Calculated properties

Q: What does DFT-r2SCAN give for Ti3Zr3Ge2Si (P-62m) (remark: metallic, and in good metals electrons carry most of the heat)?
A: The Wiedemann–Franz estimate of κe at room temperature is 16 W m-1 K-1, the bulk modulus divided by modulus of rigidity is 1.63, the longitudinal sound velocity is 6.45 km/s, the transverse wave speed cT is 3.75 km/s, the vm is 4.16 km/s, the characteristic Debye temperature Θ is 473 K and the minimum lattice thermal conductivity κ_min is 1.1 W m-1 K-1.

Q: What does DFT-r2SCAN give for TaScC2 (R-3m) (remark: metallic, and in good metals electrons carry most of the heat)?
A: The Wiedemann–Franz estimate of κe at room temperature is 40 W m-1 K-1, the bulk modulus divided by modulus of rigidity is 1.30, the longitudinal sound velocity is 7.47 km/s, the transverse wave speed cT is 4.61 km/s, the vm is 5.09 km/s, the characteristic Debye temperature Θ is 667 K and the minimum lattice thermal conductivity κ_min is 1.8 W m-1 K-1.

Q: What does DFT-r2SCAN give for tetragonal pentatantalum trisilicide (remark: metallic, and in good metals electrons carry most of the heat)?
A: The Wiedemann–Franz estimate of κe at room temperature is 9.9 W m-1 K-1, the bulk modulus divided by modulus of rigidity is 1.81, the longitudinal sound velocity is 5.48 km/s, the transverse wave speed cT is 3.10 km/s, the vm is 3.44 km/s, the characteristic Debye temperature Θ is 409 K and the minimum lattice thermal conductivity κ_min is 1.0 W m-1 K-1.

Q: What does DFT-r2SCAN give for CaCu5-type Cu5La (remark: metallic, and in good metals electrons carry most of the heat)?
A: The Wiedemann–Franz estimate of κe at room temperature is 32 W m-1 K-1, the bulk modulus divided by modulus of rigidity is 3.52, the longitudinal sound velocity is 4.28 km/s, the transverse wave speed cT is 1.95 km/s, the vm is 2.19 km/s, the characteristic Debye temperature Θ is 262 K and the minimum lattice thermal conductivity κ_min is 0.73 W m-1 K-1.
As measured, Cu5La (P6/mmm) has a Debye temperature of 258.9 K (Haucke compound, polycrystal, calorimetric, low-temperature calorimetry).

Task: estimate the r2SCAN+rVV10 result for BaGeAs (P-6m2) (remark: metallic, and in good metals electrons carry most of the heat).
Answer: electronic contribution to the thermal conductivity (WF law, PBEsol, 300 K) 15 W m-1 K-1, bulk modulus divided by modulus of rigidity 3.08, longitudinal sound velocity 3.47 km/s, transverse wave speed cT 1.65 km/s, vm 1.86 km/s, characteristic Debye temperature Θ 181 K and minimum lattice thermal conductivity κ_min 0.40 W m-1 K-1

Task: estimate the DFT-r2SCAN result for Al3IrNiCoZr3 (P-6) (remark: metallic, and in good metals electrons carry most of the heat).
Answer: Wiedemann–Franz estimate of κe at room temperature 19 W m-1 K-1, bulk modulus divided by modulus of rigidity 2.34, longitudinal sound velocity 5.65 km/s, transverse wave speed cT 2.95 km/s, vm 3.30 km/s, characteristic Debye temperature Θ 387 K and minimum lattice thermal conductivity κ_min 1.0 W m-1 K-1